First-principles data

Si2H6 adsorbed on Si-terminated C49-TiSi2(021) (axes a < c < b) was studied in rev-vdW-DF2, where its shortest bond from adsorbate Si to surface Ti equals 3.17 Å, its shortest bond from adsorbate H to surface Ti equals 1.95 Å, its longest Si-H bond length within the adsorbate equals 1.55 Å and its Si-Si bond length within the adsorbate equals 2.35 Å.